PBEsol ΔSCF on r²SCAN+rVV10 geometries run on hydroxylated wurtzite ZnO(0001), with 5.6 bridging OH per nm², O atom (in C9H21O3Ti; bonded to C and Ti, and to Zn of the surface) of the adsorbed product of the step O-H* + Ti(OiPr)4 → O-Ti(OiPr)3* + iPrOH, coverage 0.92 per nm² (remark: not checked against measurements; the slab has an unscreened polarization field; the product may have lower forms) finished: ΔBE of O 1s with respect to O bonded to C and Ti in isolated gas-phase titanium tetraisopropoxide = -2.23 eV
LDA run on B1 CaO with 8 substitutional Ba on the Ca sublattice per 16-formula-unit supercell, single SQS, zero stress, space group P1, pseudocubic axes with a ≤ b ≤ c (remark: not checked against measurements; includes local shifts around the defects) finished: mean polar displacement Δ_Ca along a = 0.076 Å, average polar shift of Ca in the b direction = 0.074 Å, avg. Ca polar shift ∥ c = 0.134 Å, ionic polarization calculated from formal charges = 17.7 μC/cm²
RPBE run on a single Ti adatom at a close-packed step of Al(100) (remark: the same calculation in r2SCAN+rVV10 missed its lab check on barriers; the adatom is metastable, as it's lower once it enters or rearranges the surface; it may sink or react before it hops) finished: upper-terrace diffusion barrier (hopping) = 0.160 eV, hopping activation energy along the base of the step = 0.223 eV, barrier for adatom descent by rolling over the step edge, from the upper-edge site = 1.322 eV, E_ES (hopping), descent saddle relative to terrace saddle = 1.059 eV, descent saddle-point energy for the exchange mechanism, relative to the upper-edge adsorption site = 0.101 eV, ES barrier for descent by exchange, E_saddle(step) − E_saddle(terrace) = -0.162 eV
r2SCAN run on NbC in Fm-3m, cubic, B at an interstitial site, B2H6 and H2 partial pressures of 1 bar each, compound formation neglected (remark: not checked against measurements; the defect's cell may have distorted, which slightly raises its energy) finished: log10 of the boron solubility (atoms per host atom) at 100 °C = -37.6, log10 of the boron solubility (atoms per host atom) at 400 °C = -18.4, log10 of the boron solubility (atoms per host atom) at 800 °C = -9.3
HISS + transition-state theory with a kT/h prefactor run on a Si dangling bond (backed by three O) near the interface of SiO2 on Si(110), 4.3 Å into the amorphous SiO2 from interface 2, total charge 0, reaction: Si-H + H2O → Si-OH + H2 (remark: one path at one site in one model; may include a change elsewhere in the stack; not checked against measurements) finished: log10 of the ZPE-corrected reverse rate constant in s⁻¹ at 125 °C = -16.6, log10 of the ZPE-corrected reverse rate constant in s⁻¹ at 400 °C = -4.3
RPBE on r²SCAN geometries run on additional vanadium atom in the amorphous TaC matrix, initial guess: largest voids, structure relaxed, mean across sites (remark: the same calculation in r2SCAN missed its lab check; a learned potential made the glass; the glass settled further at some sites; single hops understate the barrier to diffusion) finished: min E_m (single hop) = 1.60 eV
PBEsol on r²SCAN geometries run on NiSi2 in Fm-3m, cubic, Li on the Si site (remark: not checked against measurements; may not be converged with the cell's size) finished: Li impurity formation energy, referenced to bulk Li and bulk Si = -0.76 eV
r²SCAN on HSE06 geometries run on 4H-SiC, Ag on the Si site, 4H polytype, charge 0, spin 3/2, on the hexagonal site of Si, about C3v symmetry, nucleus: C with 3 Si at 1.85 Å and 1 Ag at 2.15 Å, 2.15 Å from the atom with the most spin, mean of 4 alike (remark: in a test radical the isotropic part was over 25% off the all-electron value) finished: isotropic ¹³C hyperfine coupling constant = 23.3 MHz, ¹³C anisotropic hyperfine parameter b (A∥ = a + 2b) = 13.0 MHz
r2SCAN run on amorphous Ga-Zn-O with Ga:Zn = 1:5, Zn atom (bonded to 4 O; 3.09 Å from the defect) at interstitial H (charge -1; as a hydroxyl; nearest metals Zn at 2.3 Å, Zn at 2.4 Å, Zn at 2.6 Å, Ga at 2.6 Å and Zn at 2.6 Å) (remark: such values missed their lab check; a learned potential made the glass; metals trap two of the electrons, and in HSE06 such forms are almost never as stable as charge +1; includes a lasting rearrangement of the glass; the sign means little, as η is near 1) finished: zinc-67 quadrupolar coupling C_Q = 12.9 MHz, electric-field-gradient (EFG) asymmetry η = 0.96
binary-encounter-Bethe (BEB) theory on G0W0 levels//ωB97X-D3(BJ) run on gaseous Hf(OMe)4(OH2), name: aquatetramethoxohafnium (remark: not checked against measurements) finished: peak value of the total electron ionisation cross-section Q_ion = 27.0 Å², E(σ_max) for electron-impact ionization = 82 eV
ωB97M-V on a saddle from the learned potential OrbMol-v2 run on gas-phase ligand exchange Pt(CH3)3Cp + Si2H6 → PtH(CH3)2Cp + CH3SiH2SiH3 (remark: not checked against measurements; DFT didn't confirm this saddle) finished: electronic energy of the singlet transition state relative to the separated reactants = 150.0 kJ mol⁻¹
HSE06 on r²SCAN geometries run on amorphous mixed oxide of indium, gallium and zinc in the atomic proportions 1:4:1, Zn atom (bonded to 4 O; 2.70 Å from the defect) at interstitial H (charge -1; as a hydroxyl; nearest metals Ga at 2.5 Å, Zn at 2.7 Å, In at 2.7 Å, Ga at 3.0 Å and In at 3.0 Å) (remark: such values missed their lab check; a learned potential made the glass; it may ionize in a larger cell; metals trap two of the electrons, and in HSE06 such forms are almost never as stable as charge +1; includes a lasting rearrangement of the glass) finished: zinc-67 quadrupolar coupling C_Q = 34.9 MHz
r2SCAN run on HfB2 in P6/mmm, hexagonal, Mn diffusion via vacancies, substituting for Hf, as a complex with a vacant Hf site (remark: not checked against measurements; may not be converged with the cell's size) finished: solute–vacancy binding energy (positive = attractive) = -0.24 eV
G0W0@ωB97X-D3(BJ)//ωB97X-D3(BJ) run on gaseous Sn(OH)(iPr-amd), name: (N,N'-diisopropylacetamidinato)(hydroxo)tin (remark: not checked against measurements) finished: ionisation energy of occupied level 2, counted from the highest, degenerate levels grouped = 10.0 eV, ionisation energy of occupied level 3, counted from the highest, degenerate levels grouped = 10.3 eV, ionisation energy of occupied level 4, counted from the highest, degenerate levels grouped = 11.1 eV, ionisation energy of occupied level 5, counted from the highest, degenerate levels grouped = 11.6 eV, ionisation energy of occupied level 6, counted from the highest, degenerate levels grouped = 12.3 eV, ionisation energy of occupied level 7, counted from the highest, degenerate levels grouped = 12.5 eV
HSE06 on r²SCAN geometries run on amorphous mixed oxide of indium, gallium and zinc in the atomic proportions 2:1:3, O atom (bonded to 3 In and 1 Ga; 2.89 Å from the defect) at interstitial H (charge -1; as H on metal; nearest metals Ga at 1.6 Å, In at 2.1 Å, In at 2.9 Å, Zn at 3.4 Å and Ga at 3.7 Å) (remark: such values missed their lab check; a learned potential made the glass; usually not the lowest form at this charge; includes a lasting rearrangement of the glass) finished: ¹⁷O C_Q = 3.49 MHz
HSE06 on r²SCAN geometries run on amorphous mixed oxide of indium, gallium and zinc in the atomic proportions 4:1:1, In atom (with a share of the trapped electrons; neighbours O at 2.01, 2.16 and 2.19 Å; nearest metal In at 2.74 Å; 4.03 Å from the defect) at interstitial H (charge -1; as a hydroxyl; nearest metals In at 2.6 Å, In at 2.7 Å, In at 2.7 Å, In at 3.0 Å and In at 3.1 Å) (remark: such values missed their lab check, which had only other elements; a learned potential made the glass; it may ionize in a larger cell; metals trap two of the electrons, and in HSE06 such forms are almost never as stable as charge +1) finished: ¹¹⁵In quadrupolar coupling constant C_Q = -467 MHz, electric-field-gradient (EFG) asymmetry η = 0.32
rev-vdW-DF2 run on H loss from SiH3CH3* to give SiH2CH3* and H* on the Si-terminated (111) facet of CoSi2 already carrying 9.9 Cl adatoms per nm², A = 1.12 nm² (remark: the layer has a lower arrangement that the search missed; the surface itself rearranges; the layer rearranges into a higher form than its reference, and a lower one may exist; may include a further rebuilding of the surface) finished: r(Si···H) of the scissile bond in the transition structure = 1.96 Å, modulus of the imaginary harmonic frequency of the transition structure on a rigid slab = 989 cm^-1, net Bader charge on the adsorbate in the activated complex = -0.12 e, ZPE correction to the forward barrier = -0.05 eV
rev-vdW-DF2 run on uncovered (0001) face of ruthenium, band of the Si-H stretch of SiH bonded to three Ru (one mode per cell) at the reacting site after the step SiH3(NiPr2) → SiH3* + NiPr2*, simulation cell of 1.0 nm² (remark: not checked against measurements; the product may have lower forms) finished: out-of-plane IR intensity per cell = 22 km/mol
r²SCAN with semicore states run on amorphous In-Zn oxide (In:Zn = 5:1), In atom (bonded to 6 O at 2.04 to 2.27 Å), defect-free, quenched sample 4 (remark: such values missed their lab check, which had only other elements; a learned potential made the glass; the sign means little, as η is near 1) finished: ¹¹⁵In quadrupolar coupling constant C_Q = 204 MHz
LAK with a full core hole on r²SCAN geometries run on am-Ga2O3, O atom (of those within 4 Å) whose 1s level changes most at an O vacancy (charge +2) (remark: such values missed their lab check; a learned potential made the glass; some sites aren't minima in HSE06; some sites include a lasting rearrangement of the glass) finished: ⟨ΔE_centroid⟩ (O K-edge XAS, same atom with defect minus without, mean over 39 sites) = -0.19 eV, shift in the center of gravity of the O K-edge absorption spectrum relative to the same atom in the defect-free structure, lowest value among 39 sites = -1.10 eV, maximum signed shift among 39 sites of the O K-edge NEXAFS centroid from that of the same atom in the defect-free cell = 0.56 eV, standard deviation (1σ) of the O K-edge absorption centroid shift over 39 sites = 0.31 eV, shift of the O K-edge absorption centroid relative to the same atom without the defect, mean over the 34 sites bonded to 3 Ga = -0.15 eV, shift of the O K-edge absorption centroid relative to the same atom without the defect, mean over the 3 sites bonded to 4 Ga = -0.59 eV
DD-RSH-CAM run on rhombohedral YOF, Pd on the Y site (remark: this charge state isn't settled) finished: d_NN(Pd–O) at q = -1 = 1.95 Å, Pd displacement from the ideal lattice site, charge state -1 = 1.06 Å, d_NN(Pd–O) at q = -2 = 2.14 Å, Pd displacement from the ideal lattice site, charge state -2 = 0.89 Å, d_NN(Pd–O) at q = -3 = 2.07 Å, Pd displacement from the ideal lattice site, charge state -3 = 1.09 Å
DD-r²SCAN run on rutile SnO2 in P4_2/mnm, tetragonal, Mn on the Sn site, total magnetic moment 4 μB for q = +1 and 3 μB for q = 0 (remark: such values missed their lab check) finished: vertical photoluminescence energy for electron capture at charge +1 = 1.82 eV, vertical valence-band-to-defect transition energy, initial charge +1 = 2.17 eV
ωB97M-V/C-PCM//B3LYP-D4 run on the aqueous reaction HF + SiF3(Ge(GeH3)3) → SiF4 + GeH(GeH3)3, undissociated molecules at 1 mol/L in pure water, no explicit solvent (remark: checked against only a few measurements) finished: reaction free energy at 25 °C = -108.5 kJ mol⁻¹
LAK on r²SCAN geometries run on amorphous Ga-Zn-O with Ga:Zn = 2:1, H atom (of a hydroxyl; nearest O at 0.970 and 2.28 Å; its O has Zn at 2.03 Å (which has 4 O), Ga at 2.04 Å (5 O), Zn at 2.15 Å (4 O)) at interstitial H (charge -1; as a hydroxyl; nearest metals Ga at 2.4 Å, Zn at 2.4 Å, Zn at 2.5 Å, Ga at 3.0 Å and Ga at 3.4 Å) (remark: such values missed their lab check, which had only other elements; a learned potential made the glass; metals trap two of the electrons; includes a lasting rearrangement of the glass) finished: NQCC C_Q for ²H = 0.287 MHz, electric-field-gradient (EFG) asymmetry η = 0.04